DFT results

Calculations on the point defect Bi_S (next to 3 Pt) in a sheet of VPt3S2Se6 (on 1 of 6 sublattice sites) with GGA-PBEsol yield a total magnetization of the cell of 2.007 μB and a largest local magnetic moment (spin contribution) of 0.896 μB.
Calculations on a neutral Na vacancy (4-fold site) in Na2HOBr (P21/m) (30-atom cell) with DD-RSH-CAM (remark: doubtful) yield a total magnetization of the cell of 1 μB.